Calculated properties

Ir(100) with adsorbed H2 by rev-vdW-DF2 (remark: some starts fell apart, so it may be short-lived) → intra-adsorbate H–H bond length 0.76 Å
solid In(C7H13N2)(Me)2 (C7H13N2 has SMILES CN=C(C)C=C(C)[N-]C), molecular crystal, space group P21212, hypothetical packing copied from the Al analogue by rev-vdW-DF2 (remark: this method missed its lab check on differences between like compounds; melting and decomposition are ignored; this method overstates metal-organics' vapor pressures, on average over tenfold; the real compound may be bridged, and far less volatile; a very soft mode may overstate the entropy and pressure; this functional's sublimation energies depend on the pseudopotentials) → log₁₀[p_vap(25 °C)/Pa] -0.1
an O vacancy near the interface of Al2O3 on As-terminated In0.5Ga0.5As(001), 3.6 Å into the amorphous Al2O3 from interface 2, the lower As-terminated (001) face of In0.5Ga0.5As against Al2O3, at a site bonded to 3 Al by HSE06 (remark: one site in one model; this method missed its lab check) → A_iso(27Al) of the atom with the highest spin population, q = +1 635.0 MHz
GeO2 on Ge(001), Ge atom (bonded to 5 O at 1.75 to 2.00 Å; 3.3 Å from the defect's centre; 2.9 Å into the amorphous GeO2 from the interface) at interstitial H (charge -1; 0.1 Å into the amorphous GeO2 from the interface) in a stack by PBEsol ΔSCF on HSE06 geometries (remark: atoms' shifts narrowly missed their lab check; one small model of the interface; includes a wider rearrangement of the stack; atoms move off their sites; includes this model's interface dipole) → ΔEB(Ge 2p) referenced to the mean EB inside the Ge without the defect 1.44 eV, Ge 2p core-level shift in the initial-state approximation, relative to the average for atoms inside the germanium in the absence of the defect -0.24 eV, screening contribution to the Ge 2p binding-energy shift with respect to the average inside the germanium without the defect 1.68 eV
non-crystalline In–Ga–Zn oxide with [In]:[Ga]:[Zn] = 1:3:2, mean spectrum of 8 random O atoms, defect-free, quenched sample 8, 1 eV broadening, energy scale calibrated to ZnO's measured peak by LAK with a full core hole on r²SCAN geometries (remark: not checked against measurements; a learned potential made the glass) → oxygen K-edge photoabsorption cross section at peak 1 of 3 1.04 Mb, cross section at the 2nd of 3 maxima in the O K-edge NEXAFS 0.88 Mb, O K-edge absorption cross section at the 3rd of 3 peaks 0.36 Mb
a 6-atom Nb cluster on α-cristobalite SiO2(101) with 4.9 single silanols per nm², lowest form found, unreacted with the surface by r²SCAN+rVV10 (remark: this method missed its lab check; rests on an intact structure that is metastable against reacting with the surface) → binding energy per atom relative to isolated adatoms (positive = bound) 3.07 eV, energy per atom relative to the bulk metal 2.65 eV, per-atom atomization energy of the supported cluster, to free atoms and the bare surface 4.11 eV, binding energy relative to separate adsorbed clusters of 4 and 2 atoms (positive if bound) 5.06 eV, binding energy relative to separate adsorbed clusters of 3 and 3 atoms (positive if bound) 5.41 eV
silicon carbodiimide nitride (Aea2), interstitial B atom (B_i) by r²SCAN with HSE06 band edges (remark: a lower state may be missing; a charge may not be stable; such peaks were too low in GaN) → vertical emission energy for radiative hole capture by the 0 state 1.14 eV
zinc-blende gallium monoarsenide (F-43m), pair made of an O dopant on an As site and a N dopant on an As site (O_As–N_As), charge +1, Cs symmetry, local vibrational mode: the 2nd highest of 6 by r²SCAN → Δω_harm (¹⁴N → ¹⁵N at the defect N) -13.8 1/cm
short-circuited Pt(111)/wurtzite AlN(0001)/Pt(111) capacitor, 8 cation planes thick, fcc Pt strained to fit the film, abrupt single-domain model, with 1/3 N added for each outermost cation at its top interface, polarized toward the top interface, planes counted from the interface that the polarization points away from by r²SCAN+rVV10 (remark: not checked against measurements; an electrode reconstructed) → Fermi-level density of states of cation layer 7 0.0017 per eV per cation, Fermi-level density of states of cation layer 8 0.0082 per eV per cation
N-decorated V_S near the interface between amorphous HfO2 and monolayer MoS2, 1.5 Å into the monolayer MoS2 from interface 1 by HISS (remark: one site in one model; the same calculation in HSE06 missed its lab check) → trap energy above the valence band of 1L MoS2, +1/0 transition 0.16 eV, trap energy above the valence band of 1L MoS2, 0/-1 transition 0.91 eV
cubic indium monophosphide (F-43m), pair made of an interstitial H atom and a B dopant on an In site (H_i–B_In), charge -1, C3v symmetry, atom: the defect's B, with 1 H and 3 P as neighbours by r²SCAN (remark: the defect has a further local mode, which wasn't calculated) → on-site IFC along the stiffest principal axis (rest of the lattice fixed) 23.7 eV/Å², intermediate principal value of the onsite force-constant tensor Φii (all other atoms clamped) 10.1 eV/Å², on-site force constant along the softest direction (all other atoms fixed) 10.1 eV/Å²
aqueous cleavage of the Si-C bond of Si(OH)3-C6H5 (a cluster model of a low-k film, as made or after a plasma) by water, 3 further explicit waters, in pure water, an alternative to the lowest path found, direct path with no adduct by LC-ωPBE-D3(BJ)/SMD//B3LYP-D4 (remark: this method missed its lab check) → Δ‡G at 25 °C (greatest increase from the reactants or any preceding local minimum) 169.7 kJ mol⁻¹
wolfram (Im-3m), ordered substitutional alloy with Bi occupying 1/16 of the W sites, neutral W15Bi cell of symmetry Pm-3m by r²SCAN → average lattice constant a (per host unit cell) 3.192 Å
the first transition state in the aqueous cleavage of the Mo-O bond of MoO2(OH)-OMoO2OH (a cluster model of MoO3) by HF with H3O⁺, 3 further explicit waters, etchant at 1 mol/L, its parts already together, a path on which the metal first binds the new group; at this point: Mo-F forms by B3LYP-D4/C-PCM → Mo–O distance to the leaving group 1.868 Å, imaginary-mode frequency νi (magnitude) 50 1/cm, forming Mo–F bond distance 3.088 Å, ∠(forming bond, bond to LG) 75 °
C-doped Pca2₁ Hf0.5Zr0.5O2 with C substituting on 1.56% of the anion sublattice and compensating O vacancies on 1.56% of O sites, stress-free, one quasi-random Hf16Zr16CO62 cell by r²SCAN+rVV10 (remark: not checked against measurements) → VRH bulk modulus 223 GPa, GH 107 GPa
GaP:Te (F-43m, N_Te = 3.9×10²⁰ cm⁻³, 1.56% of P sites), periodic array of neutral dopants, at the undoped r2SCAN lattice by r²SCAN (remark: not checked against measurements) → change in the Fermi level's height above the CBM on including SOC (rigid bands of the undoped host filled with as many electrons) 0.000 eV